{"formula": "SnSeTe", "case": "As substituting for Se in a sheet, 14.3% As", "xc": "PW91", "DOS near EF (about ±0.4 eV) [states/eV per atom]": 0.380}
{"formula": "yttrium bismuth chloride (Y3BiCl12)", "sg": "#229", "xc": "r2SCAN", "calculated density [g/cm3]": 2.516, "average nearest-neighbour interatomic distance [Å]": 2.630, "a-axis lattice constant [Å]": 10.60, "average distance from Bi to its 6 nearest neighbors [Å]": 2.687, "average distance from Y to its 6 nearest neighbors [Å]": 2.636}